Calculated properties

In-deficient site (V_In) with 3 H added, close to the a-HfO₂/a-In₂O₃ interface, 3.0 Å into the a-In₂O₃ from interface 1 / HISS (remark: one site in one model; the same calculation in HSE06 missed its lab check) / defect level (+2/0) above EV of a-In₂O₃: 1.84 eV